Simulation summary

- strontium nickel copper silicide SrNiCuSi in R3m: SevenNet-l3i5 (machine-learned potential) V/N 19 Å3/atom
- strontium nickel phosphide SrNi<sub>2</sub>P<sub>2</sub> in I4/mmm, +2.4% isotropic strain within the (110) plane: HSE V/N 17 Å3/atom